Computed values

* crystalline Cr/amorphous Al<sub>2</sub>O<sub>3</sub>, with 2 O/nm² at the interface: r²SCAN (remark: a learned potential made the glass) workfunction of the detached gate metal 4.958 eV, unrelaxed work of separation 2.336 J m⁻²
* YGe(111)/monoclinic Al<sub>2</sub>O<sub>3</sub>(100) junction: r2SCAN+rVV10 (remark: this method failed a lab check: work of separation) work of separation W<sub>sep</sub> 0.57 J m⁻²
* interface of CdTe<sub>0.8125</sub>Se<sub>0.1875</sub> with InSb, strained to InSb (110): HSE06+SOC (remark: this method failed a lab check: barrier for electrons) CBM of InSb relative to CdTe0.8125Se0.1875 -0.255 eV
* P21/m ZrSe3(001) on Pnma LaCrO3(001): r2SCAN+rVV10 with HSE06 band edges VBM of ZrSe<sub>3</sub> relative to LaCrO<sub>3</sub> 0.46 eV, CBM of ZrSe<sub>3</sub> relative to LaCrO<sub>3</sub> -3.00 eV